Simulation summary

HSE06+SOC run on Ca3As2P (P-62m), electrons finished: maximum power factor per unit relaxation time (PF/τ) at 300 K = 18 ×10¹⁰ W/(m K² s), maximum power factor per unit relaxation time (PF/τ) at 600 K = 50 ×10¹⁰ W/(m K² s), maximum power factor per unit relaxation time (PF/τ) at 900 K = 83 ×10¹⁰ W/(m K² s)
PBEsol+SOC run on rhombohedral Mo2Nb2W3 (R-3m) finished: superconducting transition temperature for μ* = 0.10 = 0.00 K, superconducting transition temperature for μ* = 0.16 = 0.00 K
r2SCAN run on corundum-type In2O3 finished: phonon-induced slope of Eg(T) at 300 K without thermal expansion = -0.50 meV/K, explicit (electron-phonon) part of the zero-point shift of Eg = -319 meV, constant-volume vibrational band-gap renormalisation at 300 K = -402 meV
r2SCAN run on tetragonal KMgP (P4/nmm), at T = 300 K finished: 50% thermal conductivity accumulation frequency at 100 nm grain size = 89 1/cm, 90% thermal conductivity accumulation frequency at 100 nm grain size = 232 1/cm
r²SCAN+rVV10 run on SrThP2S8 (P42/mbc), at 600 K finished: intragranular κ_lat along the a axis (grain size 100 nm) = 0.59 W/m·K, single-grain lattice thermal conductivity κl (b axis, 100 nm grain) = 0.59 W/m·K, lattice thermal conductivity κL of an individual 100 nm crystallite along the c axis = 0.88 W/m·K
r2SCAN run on high-temperature monoclinic BiO4P finished: wavenumber ν̃ of the most intense IR line = 956 1/cm, absolute infrared intensity of the most intense band = 1404 km/mol, total integrated IR intensity = 6016 km/mol, highest infrared-active longitudinal optical mode frequency = 1164 1/cm
r2SCAN run on orthorhombic Pd3S (Cmcm) finished: Drude plasma frequency in the a direction = 3.6 eV, ωp (E ∥ b) = 2.1 eV, Drude plasma energy ħω_p in the c direction = 2.4 eV
r2SCAN run on hexagonal MnSb finished: vibrational Helmholtz free energy at 50 K = 25 meV atom⁻¹, vibrational Helmholtz free energy at 100 K = 20 meV atom⁻¹, vibrational Helmholtz free energy at 200 K = -3 meV atom⁻¹, vibrational Helmholtz free energy at 298 K = -38 meV atom⁻¹, vibrational Helmholtz free energy at 600 K = -187 meV atom⁻¹, vibrational Helmholtz free energy at 1000 K = -445 meV atom⁻¹
r2SCAN run on rhombohedral As2Ru3Ti2 (R3m) finished: vibrational Helmholtz free energy at 50 K = 38 meV atom⁻¹, vibrational Helmholtz free energy at 100 K = 36 meV atom⁻¹, vibrational Helmholtz free energy at 200 K = 22 meV atom⁻¹, vibrational Helmholtz free energy at 298 K = -2 meV atom⁻¹, vibrational Helmholtz free energy at 600 K = -118 meV atom⁻¹, vibrational Helmholtz free energy at 1000 K = -331 meV atom⁻¹
r2SCAN run on eta-Mn3N2 (I4/mmm), N 1s XPS peak, reference: TiN, in space group 225 finished: binding energy with respect to EF = 396.78 eV, BE shift = -0.39 eV, ΔBE (initial-state contribution) = -0.18 eV, final-state screening contribution to the chemical shift = -0.21 eV
r2SCAN run on trigonal Ga3InN4 (P3m1), at T = 600 K finished: median MFP of heat-carrying phonons = 67 nm, median velocity of the phonons responsible for heat conduction = 3.3 km s⁻¹, τ_median of heat-conducting phonons = 18 ps
r²SCAN+rVV10 run on orthorhombic BiInS3 (Ama2) finished: distance between the nearest indium and sulfur atoms = 2.55 angstrom, distance between the nearest bismuth and sulfur atoms = 2.67 angstrom